We ran HSE06+D3 on Ga3Se2S in P3m1 (at 4 GPa) and found that its change in volume is -10.97 %.
When stannite Cu2HgSiTe4 (at 4 GPa) is calculated with HSE06 hybrid DFT, the change in volume is -6.400 %.
When Mo1 Ni5 in P-62m (at 15 GPa) is calculated with r2SCAN meta-GGA, the change in volume is -5.281 %.
When Al2 Au2 Ba1 in P4/nmm (at 2 GPa) is calculated with r2SCAN meta-GGA, the change in volume is -2.566 %.
We ran DFT (PBEsol) on Al1 Cr1 Ga2 Rh4 in P4/mmm (at 6 GPa) and found that its change in volume is -2.580 %.
When RbMgBiCl6 in P312 (at 3 GPa) is calculated with HSE06 hybrid DFT, the change in volume is -14.44 %.
When Ca1 Co1 Sb2 in P4/nmm (at 8 GPa) is calculated with DFT (PBEsol), the change in volume is -10.77 %.
When CdO (cadmium monoxide) in P63mc (at 4 GPa) is calculated with DFT (PBEsol), the change in volume is -3.457 %.
We ran r2SCAN meta-GGA on Lu2NBi in P4/nmm (at 8 GPa) and found that its change in volume is -7.948 %.
We ran HSE06+D3 on CTe2 (carbon ditelluride) in P42/mnm (at 1 GPa) and found that its change in volume is -15.87 %.
When C28H16N2 in C2/c (at 1.5 GPa) is calculated with rVV10 (remark: doubtful), the change in volume is -7.904 %.
When C5H4N2O2 in P21/m (at 1 GPa) is calculated with r2SCAN+D3(BJ) (remark: doubtful: two programs disagree under rVV10), the change in volume is -5.397 %.
When Au1 Mg3 Rh4 in I41/amd (at 7.5 GPa) is calculated with r2SCAN meta-GGA, the change in volume is -4.414 %.
We ran HSE06+D3 on Bi2 O1 S2 in P4/nmm (at 8 GPa) and found that its change in volume is -9.383 %.
When B2 Ba1 Be2 F2 O6 Zn1 in P-3 (at 2 GPa) is calculated with HSE06 hybrid DFT, the change in volume is -2.261 %.
We ran r2SCAN meta-GGA on Mo1 O2 P1 Sr1 in P4/mmm (at 16 GPa) and found that its change in volume is -8.619 %.
We ran HSE06 hybrid DFT on Ga1 In3 N4 in R-3m (at 5 GPa) and found that its change in volume is -2.264 %.
When Au2InBi2 in P63/mmc (at 2 GPa) is calculated with r2SCAN meta-GGA, the change in volume is -2.502 %.
When Al1 C1 Fe1 Sc2 in P4/mmm (at 3 GPa) is calculated with r2SCAN meta-GGA, the change in volume is -2.168 %.
We ran r2SCAN meta-GGA on LiHf2Cl6 in P-31m (at 2 GPa) and found that its change in volume is -4.655 %.
We ran r2SCAN+D3(BJ) on Pt3 S3 Se7 Ti2 in P3m1 (at 2 GPa) and found that its change in volume is -5.086 %.
When Bi1 Er1 Zr1 in P4/nmm (at 6 GPa) is calculated with DFT (PBEsol), the change in volume is -7.405 %.
We ran HSE06 hybrid DFT on Ag1 Lu1 Mo2 O8 in P-3m1 (at 15 GPa) and found that its change in volume is -17.27 %.
We ran HSE06+D3 on bromoform (CHBr3) in P63 (at 3 GPa) and found that its change in volume is -22.72 %.
When Pd5 Ti3 in P4/mmm (at 20 GPa) is calculated with r2SCAN meta-GGA, the change in volume is -8.714 %.
When CO2 in P42/mnm (at 4 GPa) is calculated with HSE06+D3, the change in volume is -21.74 %.
When Co8 Cu4 Si1 Sn3 in R-3m (at 2 GPa) is calculated with DFT (PBEsol), the change in volume is -0.967 %.
When Ti8Co7Ir in I4/mmm (at 12 GPa) is calculated with r2SCAN meta-GGA, the change in volume is -5.990 %.
When In3NAs2 in P3m1 (at 4 GPa) is calculated with r2SCAN meta-GGA, the change in volume is -5.072 %.
We ran r2SCAN meta-GGA on Co3 Ni1 Si6 Ta2 in R3m (at 3 GPa) and found that its change in volume is -1.528 %.
When C4 Ge2 Si3 Sn3 in P3m1 (at 2 GPa) is calculated with r2SCAN+rVV10, the change in volume is -2.175 %.
When F6 Pd1 Zr1 in R-3 (at 3 GPa) is calculated with r2SCAN meta-GGA, the change in volume is -10.56 %.